Pb2Cd6Se5Te3 (P1) by HSE06 -> theoretical widest gap near the Fermi level 1.487 eV, theoretical gap between filled and empty levels 1.487 eV
Ga7Al3 (C2/m), (100) surface, 22.2 Å film by HSE12s (remark: doubtful) -> density of states within about 0.2 eV of the Fermi level 0.315 states/eV per atom
monoclinic Cs2NH5 (Cm, monoclinic) by HSE06 -> theoretical band gap 3.92 eV
AlAsO4 (P21) by PBEsol -> theoretical widest gap near the Fermi level 4.171 eV, theoretical gap between filled and empty levels 4.171 eV